First-principles data

Calculations on TaNb2C3 [No. 187] ((0001) in-plane biaxial strain of +1.2%) with PBEsol yield an out-of-plane strain normal to (0001) of -0.342 %. Calculations on WP [No. 187] ((0001) in-plane biaxial strain of +1.5%) with PBEsol yield an out-of-plane strain normal to (0001) of -1.013 %. With PBE, we obtain for Ge3Si3N8 [No. 146] ((0001) in-plane biaxial strain of +1.5%) an out-of-plane strain normal to (0001) of -0.665 %. With PBE+D3(BJ), we obtain for TiMo2PtS8 [No. 156] ((0001) in-plane biaxial strain of -1%) an out-of-plane strain normal to (0001) of 0.508 %. With PBE+D3(BJ), we obtain for In3GaSe3S [No. 156] ((0001) in-plane biaxial strain of -0.8%) an out-of-plane strain normal to (0001) of 0.548 %. Calculations on Ti5W3C4 [No. 160] ((0001) in-plane biaxial strain of -0.5%) with PBEsol yield an out-of-plane strain normal to (0001) of 0.374 %. Calculations on TiMoN2 [P-3m1] (+1.5% biaxial strain in the (0001) plane) with PBE yield an out-of-plane strain normal to (0001) of -0.691 %. Calculations on MoVS3Se [No. 156] ((0001) in-plane biaxial strain of -2.4%) with PBE+D3(BJ) yield an out-of-plane strain normal to (0001) of 0.973 %. Calculations on In3AlGa2P6 [No. 157] ((0001) in-plane biaxial strain of -2%) with PBEsol yield an out-of-plane strain normal to (0001) of 1.018 %. With PBEsol, we obtain for Pb6O [No. 163] ((0001) in-plane biaxial strain of -1%) an out-of-plane strain normal to (0001) of 1.390 %. With PBEsol, we obtain for ε-TaN [No. 189] ((0001) in-plane biaxial strain of +3%) an out-of-plane strain normal to (0001) of -1.340 %. Calculations on ScGe2SbTe5 [No. 156] ((0001) in-plane biaxial strain of +2%) with rev-vdW-DF2 yield an out-of-plane strain normal to (0001) of -1.628 %. With PBE+D3(BJ), we obtain for Ti2VSnSe8 [No. 164] ((0001) in-plane biaxial strain of -2.4%) an out-of-plane strain normal to (0001) of 1.658 %. With r2SCAN, we obtain for HfRhGe [No. 189] ((0001) in-plane biaxial strain of -2%) an out-of-plane strain normal to (0001) of 2.196 %. Calculations on Ca2AsCl [No. 156] ((0001) in-plane biaxial strain of +3%) with PBEsol yield an out-of-plane strain normal to (0001) of -2.116 %. Calculations on δ-MoN [No. 186] ((0001) in-plane biaxial strain of +2%) with LDA yield an out-of-plane strain normal to (0001) of -1.257 %.